Compound, Space group, System, experimental value, Theory, Remark, Result
Ba5La3Te8, R-3m, -, -, r²SCAN+rVV10, -, G 23 GPa; Young's modulus E 57 GPa
Fe6Ga2B, #123, -, -, r²SCAN, -, formation energy from the elements -0.02 eV atom⁻¹
scheelite-type NaNdMo2O8, -, -, -, DD-RSH-CAM, 4f levels left out, calculated electronic band gap 6.37 eV
Pd2Au7, #162, -, -, r²SCAN, -, volume per atom 16.9 Å^3/atom
Sc3SeS2, Immm, -, -, r²SCAN, -, formation energy from the elements -2.00 eV atom⁻¹
Na3HgBi, #160, -, -, r²SCAN+rVV10, -, ρ 6.05 g/cc; formation energy ΔEcp relative to the most competing phases 67 meV/atom; E_coh 1.69 eV atom⁻¹
CuAl2AsSe2, #119, -, -, r²SCAN+rVV10, -, "largest eigenvalue of κ_lat (r2SCAN, phonon BTE, T = 300 K) 10.83 W/(m·K)"
InSbS, #62, -, -, rev-vdW-DF2, -, magnetic moment 0.00 μB per atom
CuZn2GaSe4, #82, -, -, HSE, -, calculated electronic band gap 1.64 eV
Cu2HgSiSeS3, Cm, -, -, "AMSET without the carriers' screening of phonons (r²SCAN's bands fitted to HSE06's, with spin-orbit coupling)", -, "AMSET-calculated electron mobility μe at 600 K 81 cm² V⁻¹ s⁻¹; peak n-type thermoelectric power factor S²σ at 600 K from AMSET 4.6 μW/(cm K²); S (AMSET, ne = 10¹⁹ cm⁻³, T = 600 K) -198 μV/K; peak n-type ZT at 600 K with an assumed lattice thermal conductivity 0.23; AMSET electron mobility along the second-best axis at 600 K 80 cm² V⁻¹ s⁻¹; intrinsic electron–polar-phonon scattering rate at 600 K 90.6 per ps"
zircon-type ScVO4, I41/amd, -, -, DD-RSH-CAM, -, calculated energy by which the lowest direct gap exceeds the band gap with the DD-RSH-CAM functional 0.00 eV
caesium tellurate, #62, -, -, r²SCANh, -, high-frequency relative permittivity 2.60; lowest optical phonon frequency at Γ -14 cm-1; highest phonon frequency at Γ with the non-analytical term correction 846 cm-1
(310) A15 trivanadium silicide surface, -, -, -, GGA-PBEsol, -, surface energy per unit area 2.83 J/m2
Mg3ZnO4, #221, -, -, r²SCAN, -, static relative permittivity 12.2
stannous hydroxychloride, #2, -, -, an optimally tuned hybrid with spin-orbit coupling, -, calculated electronic band gap 4.28 eV
Be2Si2AsP3, #5, -, -, "r²SCANh, of the electrons alone, at long wavelengths", -, birefringence Δn 0.026; index of refraction (n) 2.921
HgZnSe2, P-4m2, -, -, HSE, -, calculated Eg^dir 0.91 eV
(110) La2Rh6B surface, #225, -, -, r²SCAN, -, workfunction 3.65 eV
CuHgInTe3, #8, temperature: 300, -, Boltzmann equation in the hybrid HSE06, -, "average κL at room temperature (HSE06, BTE) 1.95 W/(m·K); lattice thermal conductivity along the least conductive direction at room temperature (BTE, HSE06) 1.74 W/(m·K); anisotropy factor κ_lat(max)/κ_lat(min) at room temperature from the BTE with the HSE06 hybrid functional 1.29; HSE06 mean relative line width of the phonon modes at room temperature from the Peierls-Boltzmann equation 3.34 %; fractional contribution of the wave-like channel to κph at room temperature (BTE, HSE06 force constants) 3.08 %"
Zn5Te4Se, R3m, -, -, r²SCAN, -, "largest eigenvalue of κ_lat (r2SCAN, phonon BTE, T = 300 K) 10.31 W/(m·K)"
CuInSnSe4, #82, -, CuInSnSe4 (tetragonal): density = 5.7 g/cm³ (experimental), r²SCAN, -, ρ 5.37 g/cc; formation energy ΔEcp relative to the most competing phases 6 meV/atom; E_coh 3.30 eV atom⁻¹
ScZn12, I4/mmm, -, -, r²SCAN, -, "minimum over directions of the phonon-limited resistivity ρ at room temperature (r2SCAN, with SOC correction if any) 7.48 micro-ohm cm"
silver sesquioxide, #43, -, formation enthalpy = 0.0703 eV/atom (298 K), r²SCAN, -, formation energy from the elements -0.04 eV atom⁻¹
Cd5Te4Se, #160, -, -, r²SCAN+rVV10, -, volume per atom 33.3 Å^3/atom